Simulation summary

According to HSE06 hybrid DFT, Rh$_7$Ti in Fm$\bar{3}$m has a calculated E$_g$ of 0.0 eV.

At the vdW-DF-cx level, CdMnS$_2$ in P$\bar{4}$m2 (same cell size and shape as MnCoS$_2$) shows a DOS near E$_F$ (about ±0.2 eV) of 0.763 states/eV per atom, a ⟨v$_F$⟩ of 2.476 10⁵ m/s, a spin polarization near the Fermi level of -19.60 % and a maximum local spin moment of 3.636 μ_B.

At the DFT (PBEsol) level, CoMnSi$_2$Ti in I$\bar{4}$m2 shows an elastic modulus C$_{44}$ of 74.24 GPa, a Poisson's ratio ν$_H$ in the Hill approximation of 0.336, a speed of sound (longitudinal, polycrystalline) of 6.923 km/s, a transverse sound velocity v$_t$ of the polycrystalline aggregate of 3.441 km/s and a Debye temperature from elastic constants of 490.0 K.

According to B3PW91, AlFS in Amm2 has a calculated E$_g$^dir of 4.665 eV.